Crystal, Space group, Functional, Calculated VBM–CBM gap [eV]
tetragonal Pt₂AgHg₂, I4/mmm, PBEsol, 0.00